DFT results

hexagonal FeInO3 by r2SCAN+U, quasi-harmonic to first order → thermal expansion along c at 300 K by r2SCAN+U 4.7 10⁻⁶/K